DFT results

Calculations on ordered Ba0.5Ca0.5Eu2 (P4/mmm) with SevenNet-0 (machine-learned potential) yield a bulk modulus of 13 GPa.